1. protolytic elimination of CH4 from Si(CH3)4 + CH3OH to form Si(CH3)3(OCH3) in the gas phase: ωB97M-V//ωB97X-D3(BJ) Eckart tunneling factor at the highest transition state (100 °C) 1.6, Eckart tunneling factor at the highest transition state (200 °C) 1.3, Eckart tunneling factor at the highest transition state (300 °C) 1.2, Eckart tunneling factor at the highest transition state (400 °C) 1.1
2. protolytic elimination of HI from TiF2I2 + HF to form TiF3I in the gas phase: ωB97M-V//ωB97X-D3(BJ) Eckart tunneling factor at the highest transition state (100 °C) 1.5, Eckart tunneling factor at the highest transition state (200 °C) 1.3, Eckart tunneling factor at the highest transition state (300 °C) 1.2, Eckart tunneling factor at the highest transition state (400 °C) 1.1
3. gas-phase ligand exchange via proton transfer RuF5 + (CH3)2NNH2 → Ru(CH3N(CH3)NH)F4 + HF: ωB97M-V//ωB97X-D3(BJ) Eckart tunneling factor at the highest transition state (100 °C, quartet path) 1, Eckart tunneling factor at the highest transition state (200 °C, quartet path) 1, Eckart tunneling factor at the highest transition state (300 °C, quartet path) 1, Eckart tunneling factor at the highest transition state (400 °C, quartet path) 1
4. gas-phase H2O activation by Mo(C6H6)(CO)2 through oxidative addition to yield MoH(C6H6)(OH)(CO)2: ωB97M-V//ωB97X-D3(BJ) Eckart tunneling factor at the highest transition state (100 °C) 2.7, Eckart tunneling factor at the highest transition state (200 °C) 1.8, Eckart tunneling factor at the highest transition state (300 °C) 1.5, Eckart tunneling factor at the highest transition state (400 °C) 1.3